Simulation summary

Q: What does r2SCAN give for the (11-20) surface of Co3Al4 in R3m (5.4 Å film) (remark: doubtful)?
A: The workfunction is 4.20 eV.

Q: What does r2SCAN give for the (001) surface of OsGa2 in Fddd (4.3 Å film) (remark: doubtful)?
A: The workfunction is 4.66 eV.